| Crystal | Space group | System | Functional | Remark | Enthalpy of formation [eV/atom] | measured |
|---|---|---|---|---|---|---|
| CsCl-type CsBr | Pm3̄m | - | PET-OMat-S (machine-learned potential) | - | -1.9 | formation enthalpy = -405.8 kJ/mol (298 K) |
| FePtPdNi | Pmmm | - | MACE-MPA-0 (machine-learned potential) | - | -0.1 | - |
| TiSe₂ | - | two-dimensional crystal | LDA | doubtful: it includes the strain energy of another functional's geometry | -1.1 | - |
| Li₂BSb | Fm3̄m | - | PBE | - | 0.4 | - |
| LaGdGe₂Sn₂ | I4̄m2 | superlattice with 1/1 periodicity | MACE-MPA-0 (machine-learned potential) | - | -0.5 | - |
| MoVTe₂Se₂ | P3m1 | - | rev-vdW-DF2 | - | -0.5 | - |
| CsVI₃ | P6₃/mmc | - | RPBE | doubtful: it includes the strain energy of another functional's geometry | -1.2 | - |
| ordered Hf₁.₅Zr₁.₅CN | R3 | superlattice with 1/1 periodicity | PBEsol | - | -1.2 | - |
| AgNi₂In | P4/mmm | - | r²SCAN | - | 0.0 | - |
| ordered Sn₀.₂₅Ge₀.₇₅Te₀.₅Se₀.₅ | Cm | superlattice with 4/4 periodicity | PBEsol | - | -0.2 | - |
| ZrS2 | - | sheet | rSCAN | doubtful: it includes the strain energy of another functional's geometry | -1.8 | - |
| AgTaO₃ | R3̄c | - | LAK | doubtful: it includes the strain energy of another functional's geometry | -2.4 | - |
| TaSb₂ | C2/m | - | LDA | doubtful: it includes the strain energy of another functional's geometry | -0.2 | - |
| HfZrCN | P6̄m2 | superlattice with 4/4 periodicity | PBEsol | doubtful: it includes the strain energy of another functional's geometry | -1.3 | - |
| NiPtAg₂Cu₄ | P4/mmm | superlattice with 1/1 periodicity | PBEsol | - | 0.0 | - |
| ordered W₀.₅Mo₀.₅SeS | P3m1 | superlattice with 2/2 periodicity | LDA | - | -0.9 | - |